Compound; Functional; Remark; E_th (thermochemical, 0 K) [eV]
the gas-phase dissociative ionization e⁻ + TaCl4(NHMe) → TaCl4⁺ + NHMe + 2 e⁻; B2GP-PLYP-D3(BJ)//ωB97X-D3(BJ); not checked against measurements; 10.63
gas-phase DI process e⁻ + NbCl5(AsH3) → 2e⁻ + NbCl5⁺ + AsH3; B2GP-PLYP-D3(BJ)//ωB97X-D3(BJ); not checked against measurements; 10.74
reaction RuI3(g) + e⁻ → RuI2⁻(g) + I(g); r²SCAN-D4//ωB97X-D3(BJ); not checked against measurements; -0.78
the gas-phase dissociative ionization e⁻ + TaMe4 → TaMe3⁺ + CH3 + 2 e⁻; CCSD(T)//ωB97X-D3(BJ); "not checked against measurements; a structure keeps a stray imaginary mode"; 9.27